Calculations on germanium at the selenium position (GeSe) in tetradymite-type Sb₂SeTe₂ (1 out of 7) with r2SCAN+rVV10 yield a theoretical gap between filled and empty levels of 0.000 eV.
With r2SCAN, we obtain for Sc₂NiAl (110) (No. 123) (film 6.8 angstroms in thickness) a work function of 3.89 eV.
With PBEsol, we obtain for HfTaAg (P4/nmm) an elastic constant C33 of 202.6 GPa, an elastic constant C44 of 83.19 GPa, a Poisson's ratio (Hill average) of 0.319, a longitudinal speed of sound in a polycrystal of 4.082 km/s, a transverse speed of sound in a polycrystal of 2.104 km/s and an elastic Debye temperature of 265.9 K.
With r2SCAN, we obtain for the (010) surface plane of copper germanium sulfide (Cu₂GeS₃) (No. 43) (film 11.2 angstroms in thickness) a mean distance to the nearest neighbour of 2.229 Å, a distance between the film's outermost nuclei of 9.820 Å and a shortest distance between two atoms of 2.174 Å.
With r2SCAN+D3(BJ)+SOC, we obtain for the (11-20) surface of AgAuPdSn (P3m1) (6.2 Å film) a density of states within about 0.2 eV of the Fermi level of 0.357 states/eV per atom.
Calculations on calcium at the potassium position (CaK) in potassium niobate (KNbO₃) (No. 99) (25% Ca-doped) with WC (remark: doubtful) yield a net spin moment of the cell of 0.000 μB and a largest spin moment on one atom of 0.000 μB.
Calculations on neutral antisite antimony on the iridium sublattice (SbIr) (next to 6 La and 3 Sb) in LaIrSb (No. 157) (27-atom host supercell) with r2SCAN+rVV10 yield a density of states within about 0.4 eV of the Fermi level of 0.441 states/eV per atom.
With PBEsol, we obtain for Rb₂PdH₂ (001) (No. 139) (film 19.0 angstroms in thickness) an electron affinity of 0.88 eV.